DFT results

Task: estimate the vdW-DF3-opt2 result for BaAsF (Cmcm) (remark: doubtful: the k-mesh, or the interpolation on it, may be too coarse).
Answer: density of states within about 0.2 eV of the Fermi level 0.184 states/eV per atom

Task: estimate the WC result for Al2 Ir2 Mn1 Pd1 Ti2 (No. 115).
Answer: density of states within about 0.2 eV of the Fermi level 0.326 states/eV per atom

Q: What does DFT (LDA) give for Heusler Co2MnGa?
A: The density of states within about 0.2 eV of the Fermi level is 0.573 states/eV per atom, the mean Fermi velocity is 1.851 10⁵ m/s, the spin polarisation near the Fermi level is 78.01 % and the largest spin moment on one atom is 2.698 μB.
In experiments on it, the ordered moment is 3 μB (L21, for Mn).

Task: estimate the DFT-PBEsol result for La1 O6 Ti2 Y1 (No. 123) (constrained to the LaYSc2O6 lattice).
Answer: density of states within about 0.2 eV of the Fermi level 0.460 states/eV per atom

Task: estimate the DFT (LDA) result for Y2NiAl4Ge2 (I4/mmm) (-3.6% biaxial strain in the (110) plane).
Answer: density of states within about 0.2 eV of the Fermi level 0.353 states/eV per atom

Q: What does DFT-PBEsol give for anti-CdI2-type ditantalum carbide (applied [1-100]–[0001] shear of +3.38%) (remark: doubtful: the k-mesh, or the interpolation on it, may be too coarse)?
A: The density of states within about 0.2 eV of the Fermi level is 0.259 states/eV per atom.

Q: What does r2SCAN+D3(BJ) give for ThSi2-type yttrium disilicide?
A: The density of states within about 0.2 eV of the Fermi level is 0.402 states/eV per atom.

Q: What does MS2 give for Mg2Be2ZnTe5 (R3m)?
A: The density of states within about 0.2 eV of the Fermi level is 0.245 states/eV per atom.

Task: estimate the HISS result for Au1 Cu3 Sn6 (No. 166) (under uniaxial strain of -3% in the [0001] direction).
Answer: density of states within about 0.2 eV of the Fermi level 0.319 states/eV per atom, energy relative to the unstrained cell 5.217 meV/atom and uniaxial stress, positive in tension -2.592 GPa

Q: What does DFT-PBEsol give for Hf2WCo3AlGe2 (Pm)?
A: The density of states within about 0.2 eV of the Fermi level is 0.613 states/eV per atom.

Task: estimate the DFT-PBEsol result for Hf1 Ni2 Si2 (No. 139) (under uniaxial strain of -1.5% in the [100] direction).
Answer: density of states within about 0.2 eV of the Fermi level 0.540 states/eV per atom, energy relative to the unstrained cell 1.616 meV/atom and uniaxial stress, positive in tension -2.564 GPa

Q: What does DFT-HSE06 give for tungsten diarsenide (WAs2) (No. 36) (under uniaxial strain of -0.5% in the [001] direction)?
A: The density of states within about 0.2 eV of the Fermi level is 0.116 states/eV per atom.

Q: What does WC give for Ag1 Au2 Sn1 (No. 123)?
A: The density of states within about 0.2 eV of the Fermi level is 0.275 states/eV per atom and the mean Fermi velocity is 10.14 10⁵ m/s.

Q: What does DFT-PBEsol give for B5 Bi2 P1 Sb2 (No. 119)?
A: The density of states within about 0.2 eV of the Fermi level is 0.043 states/eV per atom.

Q: What does LAK give for K1 La1 O6 Ru2 (No. 123) (remark: doubtful: the run may have ended in a false, metastable or unconverged electronic or spin state)?
A: The density of states within about 0.2 eV of the Fermi level is 0.667 states/eV per atom and the largest spin moment on one atom is 0.011 μB.

Task: estimate the DFT-PBEsol result for NiAs-type chromium monosulfide (constrained to the NbS lattice).
Answer: density of states within about 0.2 eV of the Fermi level 0.857 states/eV per atom, mean Fermi velocity 3.236 10⁵ m/s, spin polarisation near the Fermi level -14.43 % and largest spin moment on one atom 2.900 μB
Experiment gives unstrained CrS (monoclinic, C2/c) an ordered moment of 3.4 μB (for Cr, neutron diffraction).

Task: estimate the WC result for As2 Ca1 Cu4 (No. 166) (applied [11-20]–[1-100] shear of +1.2%).
Answer: density of states within about 0.2 eV of the Fermi level 0.220 states/eV per atom

Q: What does DFT-PBEsol give for RuRhCo6 (Pmm2) (-2% biaxial strain in the (001) plane)?
A: The density of states within about 0.2 eV of the Fermi level is 1.130 states/eV per atom, the spin polarisation near the Fermi level is -5.40 %, the largest spin moment on one atom is 1.607 μB and the mean in-plane stress, positive in tension is -10.10 GPa.

Q: What does DFT-PBEsol give for Cu4 Mg1 P2 (No. 166) (uniaxially strained by +2% along [11-20], zero transverse strain)?
A: The density of states within about 0.2 eV of the Fermi level is 0.150 states/eV per atom, the energy relative to the unstrained cell is 2.947 meV/atom and the uniaxial stress, positive in tension is 3.624 GPa.

Task: estimate the DFT-HSE06 result for CdGe2 (R-3m) (on the lattice of MgGe2).
Answer: density of states within about 0.2 eV of the Fermi level 0.239 states/eV per atom and mean Fermi velocity 12.13 10⁵ m/s

Task: estimate the DFT-PBEsol result for Se4 Zr5 (No. 87) (under uniaxial strain of -1% in the [110] direction).
Answer: density of states within about 0.2 eV of the Fermi level 0.628 states/eV per atom, energy relative to the unstrained cell 0.627 meV/atom and uniaxial stress, positive in tension -0.897 GPa

Task: estimate the OFR2 result for Ca2 Lu1 O6 W1 (No. 12).
Answer: density of states within about 0.2 eV of the Fermi level 0.444 states/eV per atom

Task: estimate the optPBE-vdW result for GdMn2Si2 (I4/mmm) (+1.6% biaxial strain in the (001) plane, other dimensions held).
Answer: density of states within about 0.2 eV of the Fermi level 0.628 states/eV per atom, spin polarisation near the Fermi level -26.02 %, largest spin moment on one atom 6.742 μB, energy relative to the unstrained cell 6.731 meV/atom and mean in-plane stress, positive in tension 4.253 GPa

Task: estimate the DFT-r2SCAN result for EuMg2Ag4 (I4/mmm).
Answer: density of states within about 0.2 eV of the Fermi level 0.656 states/eV per atom, spin polarisation near the Fermi level 54.23 % and largest spin moment on one atom 6.518 μB